First-principles data

According to ωB97M-V//ωB97X-D3(BJ), gaseous Ti(tBu)(OMe)3 (name: (tert-butyl)trimethoxotitanium) has an energy change on structural relaxation of the cation after vertical ionization of -0.82 eV.